{"compound": "AlN(0001), with NH2 on three in four of the top Al atoms and NH3 on the rest, carrying the product of Mo(cht)(CO)3 → Mo(cht)(CO)2* + CO", "system": "H2 adsorbed, 1.00 nm² cell", "method": "HSE06-D3(BJ)//r²SCAN+rVV10", "remark": "not checked against measurements; the polar slab has an unscreened field", "molecular ΔE_ads (negative for binding) [eV]": -0.10}
{"compound": "bare Cu(111)", "system": "HfCl4 adsorbed on a full inhibitor layer of 1,2-ethanedithiol (bound by ethanedithiol → C2H5S2* + ½ H2; 6.1 per nm²), 1.48 nm² cell", "method": "r²SCAN+rVV10", "remark": "not checked against measurements", "molecular ΔE_ads (negative for binding) [eV]": -0.72}
{"compound": "disordered RuO2 layer on Ru(0001), with 3.8 OH per nm² (a model of ruthenium's native oxide), carrying the product of WF6 → WF5* + F* (with further changes of bonds)", "system": "H2 adsorbed, 1.57 nm² cell, gas at 10 Pa", "method": "transition-state theory on r²SCAN+rVV10", "remark": "not checked against measurements; one patch of a glass that a learned potential made; the precursor's own reaction is doubtful", "log10 θeq of the intact molecule at 250 °C, neglecting reactions": -7.8}
{"compound": "methylated amorphous SiO2 (a model of SiOCH), with 2.8 Si-CH3 and 1.4 OH per nm², carrying the product of O-H* + Mo(PhEt)2 → O-Mo(PhEt)(PhEt·H)*", "system": "reaction Mo(PhEt)(PhEt·H)* + H2 → Mo(PhEt·H)(H2)* + PhEt (with the co-reactant's H-H bond parted), 1.45 nm² cell", "method": "HSE06-D3(BJ)//r²SCAN+rVV10", "remark": "not checked against measurements; one patch of a glass that a learned potential made; the precursor's own reaction is doubtful; the slab may have a lower form", "ΔEr for forming the adsorbed products from the non-interacting reactants [eV]": -0.06, "reaction energy from the separated reactants to the separated products [eV]": 0.54, "desorption energy of the gaseous by-product [eV]": 0.60}
{"compound": "bare TiN(100)", "system": "reaction Ru(tmm)(CO)3 → Ru(tmm)(CO)2* + CO* (Ru(tmm)(CO)3 = tricarbonyl(trimethylenemethane)ruthenium) at a full inhibitor layer of p-toluidine (bound by toluidine → C7H8N* + ½ H2; 5.6 per nm²), 1.78 nm² cell", "method": "optB88-vdW//r²SCAN+rVV10", "remark": "not checked against measurements; a surface atom is drawn up, over an unknown barrier; from a constrained structure, not a true saddle; its electronic state is in doubt", "ETS relative to the separated reactants [eV]": 6.13, "reaction barrier from the adsorbed state [eV]": 6.60, "transition-state energy difference between the inhibited and uninhibited surfaces (inhibited − uninhibited, each at its best site) [eV]": 6.70}
{"compound": "β-Si3N4(0001) with 6.0 OH and 6.0 NH per nm², carrying the product of O-H* + Ru(PhEt)(Et-chd) → O-Ru(PhEt)(Et-chd·H)*", "system": "reaction Ru(PhEt)(Et-chd·H)* + H2 → RuH(PhEt)* + Et-chd·H2, 1.50 nm² supercell, gas pressure 10 Pa", "method": "transition-state theory on r²SCAN+rVV10", "remark": "not checked against measurements; a lower path may exist; the slab has a lower form", "Arrhenius parameter Ea for the rate constant from the adsorbed state at 250 °C [eV]": 0.72, "log10 of the pre-exponential factor for the reaction from the adsorbed state in s⁻¹ at 250 °C": 10.7, "log10 of the first-order rate constant for reaction of the adsorbed species, in s⁻¹, at 250 °C": 3.7, "lg of the reactive collision probability at the surface at 250 °C": -9.7}
{"compound": "pristine Ru(0001)", "system": "HfI4 adsorbed on a full inhibitor layer of bis(dimethylamino)dimethylsilane (bound by SiMe2(NMe2)2 → SiC6H17N2* + ½ H2; 1.9 per nm²), less one molecule per cell,, slab cell with a surface area of 1.57 nm²", "method": "optB88-vdW//r²SCAN+rVV10", "remark": "not checked against measurements", "molecular ΔE_ads (negative for binding) [eV]": -3.64}
{"compound": "amorphous HfO2 with 6.7 OH per nm²", "system": "H2O adsorbed on a full inhibitor layer of ethanethiol (bound by EtSH + OH* → C2H5S* + H2O; 3.3 per nm²), 1.19 nm² cell", "method": "transition-state theory on HSE06-D3(BJ)//r²SCAN+rVV10", "remark": "r2SCAN+rVV10 missed its lab check on layers' densities and losses; one patch of a glass that a learned potential made; the reference surface relaxed to a lower form", "kB T² d ln k_des/dT for molecular desorption at 250 °C [eV]": 0.49, "log10[k_des,mol (s⁻¹)] at 150 °C": 10.1, "log10[k_des,mol (s⁻¹)] at 250 °C": 11.2, "log10[k_des,mol (s⁻¹)] at 350 °C": 12.0, "log10[k_des,mol (s⁻¹)] at 450 °C": 12.5}